{"formula": "LiTaTe3O12", "sg": "P1, No. 1", "xc": "DFT-r2SCAN", "number of electrons in occupied 2p states per O atom": 5.0, "normalized first moment of the occupied O 2p projected density of states about the VBM [eV]": -2.26}